Y2Nb2C3 (C2/m), (110) surface, 9.7 Å film by r²SCAN → mean nearest-neighbor separation 2.178 Å, film thickness measured between the outermost atomic centers 8.864 Å, closest atom–atom distance 2.006 Å
AuGaZn4 (P4/mmm), (110) facet, film 9.7 angstroms in thickness by HISS (remark: doubtful) → density of states within about 0.2 eV of the Fermi energy 0.220 states/eV per atom